Simulation summary

second intermediate in the aqueous cleavage of the Zr-O bond of Zr(OH)3-OZr(OH)3 (a cluster model of ZrO2) by HF2⁻ with NH4⁺, 3 further explicit waters, etchant at 1 mol/L, its parts already together, a path on which the metal first binds the new group; at this point: with the bond whole and a new group other than water on the metal | B3LYP-D4/C-PCM | Zr–O distance to the leaving group 2.154 Å | Zr–F distance to the incoming group 2.002 Å | angle subtended at the central atom by the added group and the leaving group 93 degrees
first transition state for cleavage of the Zr–O bond in the ZrO2 cluster model Zr(OH)3-OZr(OH)3 by H2PO4⁻ in aqueous solution, 3 further explicit waters, etchant at 1 mol/L, a path on which the metal first binds the new group; at this point: Zr-O forms | B3LYP-D4/C-PCM | Zr–O distance to the leaving group 1.984 Å | absolute value of the imaginary frequency 70 1/cm | d(Zr–O) of the forming bond 3.164 Å | forming bond–leaving group bond angle 70 degrees